Within r2SCAN+D3(BJ), MoReS4 (space group P21/m) is found to have a density of states within about 0.4 eV of the Fermi level of 0.268 states/eV per atom. TaTiNbW4Cr (space group R-3m) (R-3m order with 0% unlike pairs) was studied in DFT-r2SCAN, where its density of states within about 0.4 eV of the Fermi level equals 0.801 states/eV per atom and its energy relative to the R3m order equals 0.285 meV/atom. Within DFT-r2SCAN, Fe6Pt5Ni (space group Immm) (+1% biaxial strain in the (100) plane) is found to have a density of states within about 0.4 eV of the Fermi level of 0.623 states/eV per atom, a spin polarisation near the Fermi level of -53.37 %, a largest spin moment on one atom of 3.256 μB, an energy relative to the unstrained cell of 1.769 meV/atom and a mean in-plane stress, positive in tension of 2.103 GPa. Within DFT-PBEsol, La2AsBi (space group R-3m) is found to have a density of states within about 0.4 eV of the Fermi level of 0.240 states/eV per atom. orthorhombic dimolybdenum carbide (+0.5% biaxial strain in the (100) plane) was studied in DFT-PBEsol, where its density of states within about 0.4 eV of the Fermi level equals 0.557 states/eV per atom, its energy relative to the unstrained cell equals 0.783 meV/atom and its mean in-plane stress, positive in tension equals 2.317 GPa. Ga₃Al₅Co₆ (space group No. 6) (Pm order with 58% unlike pairs) was studied in DFT-r2SCAN, where its density of states within about 0.4 eV of the Fermi level equals 0.664 states/eV per atom and its energy relative to the Pm order with 75% unlike pairs equals 2.452 meV/atom. Within DFT-r2SCAN, W₅Ta₇ (space group No. 65) is found to have a density of states within about 0.4 eV of the Fermi level of 0.816 states/eV per atom. Nb11Mo (space group Immm) (on the lattice of V11Mo) was studied in DFT-PBEsol, where its density of states within about 0.4 eV of the Fermi level equals 0.834 states/eV per atom. Cu₅Au (space group No. 59) was studied in DFT (LDA), where its density of states within about 0.4 eV of the Fermi level equals 0.291 states/eV per atom. In₅AlN₅As (space group No. 187) was studied in HLE17, where its density of states within about 0.4 eV of the Fermi level equals 0.154 states/eV per atom. GaU (space group No. 65) (started as Cmmm) was studied in PBEsol+SOC, where its density of states within about 0.4 eV of the Fermi level equals 2.011 states/eV per atom and its largest orbital moment on one atom, in size equals 0.420 μB. Ge₃Si₆C₅ (space group No. 160) (at 1 GPa) was studied in DFT (LDA), where its density of states within about 0.4 eV of the Fermi level equals 0.297 states/eV per atom. Sn₂Si₅C₆Ge (space group No. 160) (at 7.5 GPa) was studied in DFT-PBEsol, where its density of states within about 0.4 eV of the Fermi level equals 0.106 states/eV per atom. Al₈Ti₃Ta (space group No. 8) was studied in DFT-HSE06, where its density of states within about 0.4 eV of the Fermi level equals 0.292 states/eV per atom. Zr4Ti4CuAg3 (space group Cm) (-1.5% biaxial strain in the (010) plane) was studied in DFT-PBEsol, where its density of states within about 0.4 eV of the Fermi level equals 0.842 states/eV per atom, its energy relative to the unstrained cell equals 4.089 meV/atom and its mean in-plane stress, positive in tension equals -2.411 GPa. Bi₂Sc₆SbTe₃ (space group No. 12) (-4.5% biaxial strain in the (001) plane) was studied in r2SCAN+SOC, where its density of states within about 0.4 eV of the Fermi level equals 0.523 states/eV per atom, its energy relative to the unstrained cell equals 33.57 meV/atom and its mean in-plane stress, positive in tension equals -4.729 GPa. TaNbS4 (space group P-3m1) was studied in SCAN+rVV10, where its density of states within about 0.4 eV of the Fermi level equals 0.650 states/eV per atom. Within DFT-HSE06, VAu₂BaSe₄ (space group No. 23) (no spin) is found to have a density of states within about 0.4 eV of the Fermi level of 0.294 states/eV per atom. Ir₆WMoGe₈ (space group No. 146) (at 4 GPa) was studied in DFT (LDA), where its density of states within about 0.4 eV of the Fermi level equals 0.490 states/eV per atom. W₅Te₈ (space group No. 12) was studied in DFT (LDA), where its density of states within about 0.4 eV of the Fermi level equals 0.599 states/eV per atom. Within BEEF-vdW, Hf₃GeC₂ (space group No. 194) is found to have a density of states within about 0.4 eV of the Fermi level of 0.268 states/eV per atom. Within DFT-PBEsol, Sn₂CuNi₈Bi (space group No. 156) is found to have a density of states within about 0.4 eV of the Fermi level of 0.760 states/eV per atom. SnHfS₂Te₂ (space group No. 74) (-1.2% biaxial strain in the (001) plane) was studied in DFT-PBEsol, where its density of states within about 0.4 eV of the Fermi level equals 0.325 states/eV per atom, its energy relative to the unstrained cell equals 1.463 meV/atom and its mean in-plane stress, positive in tension equals -0.744 GPa. TaZrSrBaO₆ (space group No. 129) was studied in DFT-r2SCAN, where its density of states within about 0.4 eV of the Fermi level equals 0.197 states/eV per atom and its energy relative to the F-43m order equals -4.251 meV/atom. VMo₃Te₈ (space group No. 25) was studied in DFT-HSE06, where its density of states within about 0.4 eV of the Fermi level equals 0.242 states/eV per atom, its spin polarisation near the Fermi level equals -12.19 % and its largest spin moment on one atom equals 1.693 μB. MoTaN₂ (space group No. 25) (Pmm2 order with 33% unlike pairs) was studied in DFT-HSE06, where its density of states within about 0.4 eV of the Fermi level equals 0.338 states/eV per atom. Cu₄Ni₈Nb₃Ta (space group No. 42) (at 10 GPa) was studied in MS0, where its density of states within about 0.4 eV of the Fermi level equals 0.531 states/eV per atom. Within MGGAC, Hf4Pd2AgAu5 (space group I4mm) (I4mm order with 40% unlike pairs) is found to have a density of states within about 0.4 eV of the Fermi level of 0.336 states/eV per atom. Within DFT-PBEsol, Al₃Fe₂Si (space group No. 227) is found to have a density of states within about 0.4 eV of the Fermi level of 0.597 states/eV per atom. Within DFT-PBEsol, SnInPd₄Mn₂ (space group No. 166) (spins alternating (10-10) planes) is found to have a density of states within about 0.4 eV of the Fermi level of 0.539 states/eV per atom, a largest spin moment on one atom of 3.870 μB and an energy relative to the ferromagnetic start of 54.88 meV per Mn atom. Sn₃VS₇Se (space group No. 156) (-3% biaxial strain in the (0001) plane) was studied in DFT-r2SCAN, where its density of states within about 0.4 eV of the Fermi level equals 0.265 states/eV per atom, its spin polarisation near the Fermi level equals 73.11 % and its largest spin moment on one atom equals 1.295 μB. Within DFT-PBEsol, W3Hf2Ta3C8 (space group P2/m) (on the lattice of Cr3Hf2Ta3C8) is found to have a density of states within about 0.4 eV of the Fermi level of 0.286 states/eV per atom.